Calculated properties

Hf4Se3Te5 (P3m1), neutral Se interstitial, 36-atom cell, from the pure elements | PET-OMat-S (machine-learned potential) (remark: doubtful: it includes the strain energy of another functional's geometry) | formation energy: 1.9 eV
CsH2PO4 (P2_1/m, No. 11), neutral point defect V_H (1-fold site), 32-atom cell, from the pure elements | DFT (LDA) | formation energy: 3.7 eV
TaMoSSe3 (P3m1), neutral H interstitial, 24-atom cell, from the pure elements | DFT (LDA) (remark: doubtful: it includes the strain energy of another functional's geometry) | formation energy: -1.0 eV
Be3Cu (C2/m, No. 12), neutral point defect V_Be (site 2 of 3), 24-atom cell, Cu-rich | DFT (LDA) | formation energy: 0.8 eV